## hexagonal tantalum silicide (TaSi2) (P6222), migration of the P interstitial, the diffusing phosphorus pushes a host silicon atom off its site and takes its place along the way
RPBE on rescaled r²SCAN geometries results
remark: not checked against measurements
migration barrier for diffusion along [001] (without zero-point energy): 0.63 eV
migration barrier for diffusion along [001] (with zero-point energy from r2SCAN): 0.61 eV

## hexagonal tantalum nitride (Ta5N6) (P63/mcm), migration of the H interstitial
r²SCAN+rVV10 on rescaled r²SCAN geometries results
remark: not checked against measurements; the real crystal is probably full of vacancies, unlike this ideal one
migration barrier for diffusion along [001] (without zero-point energy): 1.81 eV
migration barrier for diffusion along [001] (with zero-point energy from r2SCAN): 1.63 eV

## tetragonal titanium nitride (Ti2N) (P42/mnm), migration of the Br interstitial
RPBE on rescaled r²SCAN geometries results
remark: not checked against measurements; the small cell strains the saddle, raising its energy
migration barrier for diffusion along [001] (without zero-point energy): 0.09 eV
migration barrier for diffusion along [001] (with zero-point energy from r2SCAN): 0.08 eV

## Ta4N5 (I4/m), C migration by the interstitial mechanism, on the way C takes a site of N and pushes that atom out
r2SCAN results
remark: not checked against measurements
migration barrier for diffusion along [001] (without zero-point energy): 3.08 eV
migration barrier for diffusion along [001] (with zero-point energy): 3.03 eV